formula, system, method, remark, result
H_i close to the Ge(110)–GeO₂ boundary, "4.8 Å into the amorphous GeO2 from interface 2, bonded to 1 O at charge +1, bonded to 1 O at charge -1, Fermi level at the VBM of Ge, against H2 molecules", HISS, "one site in one model; the H stays a proton, with its electrons on the stack's own atoms; not checked against measurements", "formation energy, charge state 0 1.35 eV"
PF₃-precovered Rh(111) (3.0 PF₃ per nm²) with adsorbed HCOO, 1.01 nm² cell, r2SCAN+rVV10//rev-vdW-DF2, the same calculation in rev-vdW-DF2 missed its lab check on clean surfaces; the slab's lower magnetic state isn't used, "formation energy relative to H₂O(g), CH₄(g) and H₂(g) 1.10 eV; adsorption energy relative to that on the clean surface (positive = destabilized) -0.06 eV"